DFT results

low-density a-InGaZnO$_4$ (ρ = 4.75 g/cm³), O atom (neighbours Ga at 1.83 Å (which has 4 O), Ga at 1.87 Å (4 O), Zn at 2.02 Å (4 O); 2.53 Å from the defect) at an O vacancy holding one H (charge -1; as H on metal; the missing O was bonded to 2 In and 1 Zn; nearest metals In at 2.1 Å, In at 2.1 Å, Zn at 2.2 Å, Zn at 2.7 Å and Zn at 3.6 Å) by r2SCAN (remark: not checked against measurements; a learned potential made the glass; metals trap two of the electrons, and in HSE06 such forms are almost never as stable as charge +1; without the cell's charged background, about 0.2 eV higher per unit of positive charge; with the core hole its sign may differ) => initial-state O 1s core-level binding energy shift relative to the O average in the defect-free film -0.14 eV, change in the atom's initial-state O 1s binding energy on introducing the defect -0.79 eV
1,3-dimethylimidazol-2-ylidene adsorbed on α-cristobalite SiO2(101) with 4.9 single silanols per nm², coverage 0.61 per nm², reacted: C5H9N2 (with H from the surface, unbound) by r2SCAN+rVV10 => shortest interfacial C-H bond, adsorbate C to substrate H 1.09 Å